crystal; symmetry; system; functional; longest distance from C to its first shell of neighbours [Å]; change in volume [%]
CS2; Pbcn; at 0.5 GPa; HSE06+D3; 1.541; -10.39